Calculations on CoI3 in R-3 (at 1.5 GPa) with rVV10 yield a volume of 29.8 Å³ per atom. With MACE-MPA-0 (machine-learned potential), we obtain for BrCaClH2O2Sr in #8 a volume of 19.5 Å³ per atom.